Simulation summary

formula	symmetry	system	method	result
Bi1 Cu1 O2	C2/m	mobile electrons	HSE06+SOC	thermoelectric power (TEP) at 600 K with doping of 1e+18 per cubic centimetre -482 uV/K; thermoelectric power (TEP) at 600 K with doping of 1e+19 per cubic centimetre -286 uV/K; thermoelectric power (TEP) at 600 K with doping of 1e+20 per cubic centimetre -116 uV/K
S3 Zr1	Cmcm	mobile electrons	r²SCAN+SOC	largest ratio of power factor to scattering time at 300 K 6.1 ×10¹⁰ W/(m K² s); largest ratio of power factor to scattering time at 600 K 15 ×10¹⁰ W/(m K² s); largest ratio of power factor to scattering time at 900 K 36 ×10¹⁰ W/(m K² s)